FeRhPd₂ (P4/mmm) was studied in PBEsol, where its lowest optical phonon at the zone centre (negative if imaginary) equals 144.7 cm⁻¹.
Within LDA, Mn₂CrSi (I4/mmm) (remark: doubtful) is found to have a lowest optical phonon at the zone centre (negative if imaginary) of 86.55 cm⁻¹.
ordered Sr₀.₈Ca₀.₂S (I4/mmm) was studied in WC, where its lowest optical phonon at the zone centre (negative if imaginary) equals 53.22 cm⁻¹.
Within PBEsol, VFeGa (I4mm) is found to have a lowest optical phonon at the zone centre (negative if imaginary) of 209.2 cm⁻¹.
Within PBEsol, CsSrH₃ (Pm-3m) is found to have a lowest optical phonon at the zone centre (negative if imaginary) of 64.63 cm⁻¹.
Within HSE06, Au2AgSn4 (R-3m) is found to have a lowest optical phonon at the zone centre (negative if imaginary) of 30.29 cm⁻¹.
V₃Nb₃Ge₂Si (P-62m) was studied in SevenNet-0 (machine-learned potential), where its lowest optical phonon at the zone centre (negative if imaginary) equals 106.5 cm⁻¹.
Within PET-MAD-S 1.6+D3(BJ) (machine-learned potential), TeAsI (C2/m) is found to have a lowest optical phonon at the zone centre (negative if imaginary) of 43.00 cm⁻¹.
Within MACE-MPA-0 (machine-learned potential), RuNi₃Cu₄ (Cmm2) is found to have a lowest optical phonon at the zone centre (negative if imaginary) of 100.3 cm⁻¹.
HfCr₃Al₂C₂ (P3m1) was studied in HSE06, where its lowest optical phonon at the zone centre (negative if imaginary) equals 92.61 cm⁻¹.
Within PBEsol, AlMnPd₆ (P4/mmm) is found to have a lowest optical phonon at the zone centre (negative if imaginary) of 47.63 cm⁻¹.
Sr₂MoO₅ (I4mm) was studied in MACE-MPA-0+D3(BJ) (machine-learned potential), where its lowest optical phonon at the zone centre (negative if imaginary) equals -37.61 cm⁻¹.